First-principles data

formula	case	theory	remark	result
dissociation of adsorbed AlHBr2 into adsorbed AlBr2 and H on W(110)	-	harmonic transition-state theory on RPBE//rev-vdW-DF2	a bond is so stretched that an adsorbate may be little more than its pieces	log10 of the backward rate constant in s⁻¹ (300 °C, per site at unit coverages) 7.5
dissociation of adsorbed Mo(C2H5)Cl3 into adsorbed Mo(C2H4)Cl3 and H on Mo(110)	-	harmonic transition-state theory on r²SCAN+rVV10//rev-vdW-DF2	the same calculation in rev-vdW-DF2 missed its lab check on barriers	log10 of the backward rate constant in s⁻¹ (300 °C, per site at unit coverages) 0.6
the reaction Al(acac)I2* → AlI2* + acac* on Al/Co-terminated CoAl(110)	acac: acetylacetonate	harmonic transition-state theory on RPBE//rev-vdW-DF2	a bond is so stretched that an adsorbate may be little more than its pieces; the program warned about an electronic state; the barrier may be far too high, as the path may not begin at the reactant's lowest pose	log10 of the backward rate constant in s⁻¹ (300 °C, per site at unit coverages) 6.1
*SiHCl3 → *SiHCl2 + *Cl on t-MoSi2(112) (tetragonal phase, Si-terminated)	-	harmonic transition-state theory on RPBE//rev-vdW-DF2	-	log10 of the backward rate constant in s⁻¹ (300 °C, per site at unit coverages) -5.3; log10 of the reaction probability per collision from the gas (300 °C) -12.8